First-principles data

With MACE-MPA-0 (machine-learned potential), we obtain for Mn2As2Se5S3 (P1) (remark: doubtful: it includes the strain energy of another functional's geometry) an energy relative to the composition-weighted average of MnAsSe4 and MnAsS4 in their C2/m forms of -3.395 meV per atom.
Calculations on MnAsSeS3 (P-1) with MACE-MPA-0 (machine-learned potential) (remark: doubtful: it includes the strain energy of another functional's geometry) yield an energy relative to the composition-weighted average of MnAsSe4 and MnAsS4 in their C2/m forms of 0.333 meV per atom.